DFT results

When Al on Zr's site next to a vacancy of O in monoclinic ZrO2 in P21/c (charge +2, spin 1/2, on the O site with 3 Zr at a mean 2.09 Å, about C1 symmetry, nucleus: Zr with 7 O at 2.04 to 2.30 Å, 4.35 Å from the atom with the most spin) is calculated with r2SCAN on HSE06 geometries (remark: the isotropic part lacks core polarization; in a test radical the isotropic part was over 25% off the all-electron value), the ⁹¹Zr dipolar hyperfine term T (A∥ = a_iso + 2T) is -2.13 MHz.